First-principles data

We ran AMSET without the carriers' screening of phonons (r²SCAN's bands fitted to HSE06's, with spin-orbit coupling) on MgHgSn2P4 in I-4 and found that its share of polar phonons in the pure crystal's scattering of electrons at 600 K is 95 %, its ratio of the best axis's peak power factor with electrons at 600 K by AMSET to the worst axis's at that doping is 1.3, its peak power factor with electrons at 600 K by AMSET along the best axis is 8.4 μW/(cm K²), its conductivity with 10¹⁹ electrons per cm³ at 600 K by AMSET is 428 S/cm and its mobility with 10¹⁹ electrons per cm³ at 600 K by AMSET is 267 cm²/(V s).